crystal; space group; method; remark; formation energy [eV/atom]
Hf2SnSiO8; Cmm2; DFT (PBEsol); -; -2.78
YLa2Al2; Cmmm; DFT (PBEsol); -; -0.19
RuRh2Ag; P3m1; MACE-MPA-0 (machine-learned potential); -; 0.22
Tl4CuAg3S4; I-42m; WC; doubtful: it includes the strain energy of another functional's geometry; -0.18
K4Sr4AsPBi2; I4mm; r²SCAN+SOC; -; -0.86
Hg3SeTe2; Imm2; DFT-LDA; doubtful: it includes the strain energy of another functional's geometry; -0.16
BaRhAsO6; P312; SOGGA; -; -1.55
MgLuNO; P4/mmm; DFT-LDA; -; -2.47